{"formula": "lithium barium niobium phosphide (Li₃Ba₂NbP₄)", "sg": "P3̄m1", "xc": "DFT-HSE06", "magnetization M [μB per atom]": 0.00}
{"formula": "Ge₂SeS", "sg": "Pmc2₁", "xc": "r2SCAN+D4", "mass per unit volume [g/cm3]": 4.70, "energy relative to the most stable decomposition products [meV atom⁻¹]": 23}
{"formula": "strontium thorium nitride (SrThN₂)", "sg": "R3̄m", "case": "temperature: 600, bands: hse06, carriers: holes, doping: 19", "xc": "r2SCAN's bands fitted to HSE06's (with spin-orbit coupling)", "band-gap energy of the bands employed, from HSE06 with spin-orbit coupling (SOC) [eV]": 1.55}
{"formula": "Hf₃CN", "sg": "Fddd", "xc": "DFT-r2SCAN", "mass per unit volume [g/cm3]": 12.98, "energy relative to the most stable decomposition products [meV atom⁻¹]": 0, "energy of cohesion [eV/atom]": 7.63, "density of states at the Fermi energy [per eV per atom]": 0.27}